First-principles data

Within BLYP, the Hf_Zr defect in W2ZrO8 (Pmn21) (1 in every 4 substituted) (remark: doubtful: it includes the strain energy of another functional's geometry) is found to have a ΔE_sub of -0.29 eV.
Within HSE, the Pb_Bi defect in BiRh2La5 (Fmmm) (1 in every 4 substituted) (remark: doubtful: it includes the strain energy of another functional's geometry) is found to have a ΔE_sub of 0.68 eV.
The (10-10) surface of TiPt2Ga (P63/mmc) (10.9 Å film) was studied in WC, where its vacuum work function equals 4.36 eV.
Within HSE, Co substituting for Al (site 3 of 3) in FeAl6 (Cmcm) (1 in 24) is found to have a DOS near E_F (about ±0.4 eV) of 0.239 states/eV per atom.